First-principles data

Calculations on Co₃Sb₂O₆ (space group I4̄3m) with r²SCAN+U yield a highest magnetic moment on any atom of 2.48 μB, a spontaneous magnetization of 0.00 T and an E(lowest non-FM order) − E(FM) of -22 meV per magnetic atom.
With DFT-PBE, we obtain for AgBaPrSe₃ (space group Cmcm) (remark: 4f levels left out) a calculated band-gap energy of 1.32 eV.
With r²SCAN+U, we obtain for Mn₂UO₆ (space group P3̄1m) a highest magnetic moment on any atom of 3.63 μB, a spontaneous magnetization of 0.91 T, an abs(P(EF)) of 100 % and an E(lowest non-FM order) − E(FM) of 12.8 meV per magnetic atom.
With DFT (r2SCAN), we obtain for Mn5Fe2O4S4 (space group I-4m2) a V/N of 15.9 A^3/atom.
With DFT (r2SCAN), we obtain for ZnPtO2 (space group P42/mmc) a heat of formation of -0.98 eV atom⁻¹.
Calculations on NaLuTe₂ (space group R3̄m) with hybrid DFT (HSE06) yield a calculated minimum direct energy gap of 3.23 eV.
Calculations on CsReON₂ (space group Pbcm) with DFT (r2SCAN) yield a heat of formation of -0.85 eV atom⁻¹.
With r²SCAN+D4, we obtain for NH4PBr4 (space group P-1) a heat of formation of -0.48 eV atom⁻¹.
Calculations on FeTaO4 (space group I41md) with hybrid DFT (HSE06) yield a calculated band-gap energy of 3.51 eV.
With r²SCAN+rVV10, we obtain for Rb₄PbO₃ (space group Pbca) a heat of formation of -1.35 eV atom⁻¹.
With G0W0 from r²SCAN, before the exciton, we obtain for KVMoO₆ (space group Cm) a calculated QP gap Eg (G₀W₀, no e–h interaction) of 4.91 eV.
With DFT (r2SCAN), we obtain for Ag₂ZnFe₂S₅ (space group Cc) a calculated band-gap energy of 0.71 eV.
Calculations on CsIBr (space group I4/mmm) with AFQMC on the volume (with the RPA's size correction and r²SCAN's curve) yield an AFQMC atomic volume of 47.92 A^3/atom.
Calculations on Rb4I3Br (space group Pm-3m) with r²SCAN+rVV10 yield a ρ of 3.56 g/cc, a ΔE vs. competing phases of 13 meV atom⁻¹ and a cohesive energy Ec of 2.91 eV atom⁻¹.
With DFT (r2SCAN), we obtain for CoAs (space group P63/mmc) a heat of formation of -0.17 eV atom⁻¹. In the lab, CoAs (Pnma) shows a formation enthalpy of -40.6 kJ/mol (298.15 K).
With DFT (r2SCAN), we obtain for WMo(PO4)2 (space group Cm) a V/N of 11.0 A^3/atom.